First-principles data

At the LDA level, lutetium oxyiodide (P4/nmm) (remark: doubtful: it includes the strain energy of another functional's geometry) shows an enthalpy of formation of -3.02 eV/atom.

According to r2SCAN, Ti2Nb (Cmcm) has an enthalpy of formation of 0.09 eV/atom.

According to PBEsol, HgZn2S2Te (Imm2) has an enthalpy of formation of -0.47 eV/atom.

At the WC level, V6InSb (Pm-3) (remark: doubtful: it includes the strain energy of another functional's geometry) shows an enthalpy of formation of -0.02 eV/atom.

At the PBEsol level, MgAg2SbS4 (I-42m) shows an enthalpy of formation of -0.38 eV/atom.

According to r2SCAN+D4, BeCd3S4 (P-43m) has an enthalpy of formation of -0.92 eV/atom.

According to LDA, KAlSe2 (C2) (remark: doubtful: it includes the strain energy of another functional's geometry) has an enthalpy of formation of -1.07 eV/atom.

At the MS1 level, Ba2CrNbS4O2 (I4/mmm) (remark: not the ground state) shows an enthalpy of formation of -1.89 eV/atom.

At the PET-OMat-S (machine-learned potential) level, Au2Zn (Cmc21) shows an enthalpy of formation of -0.16 eV/atom.

At the r2SCAN+D3(BJ)-ATM level, BaAl2O4 (I41/a) shows an enthalpy of formation of -2.89 eV/atom. When BaAl2O4 (P63) is measured, the formation enthalpy is -2327.6 kJ/mol, or -3.4462 eV/atom (298 K).

At the GAM level, Ag3BiSe4 (C2/m) shows an enthalpy of formation of -0.02 eV/atom.

At the GAM level, RaGa2H6 (R3m) (remark: doubtful: it includes the strain energy of another functional's geometry) shows an enthalpy of formation of 0.04 eV/atom.